Simulation summary

r2SCAN meta-GGA gives Fe2GaC (iron gallium carbide) (space group P6_3/mmc) (remark: not the ground state) a transverse elastic wave velocity in the polycrystal of 3.352 km s⁻¹ and a Debye temperature from elastic constants of 507.6 K.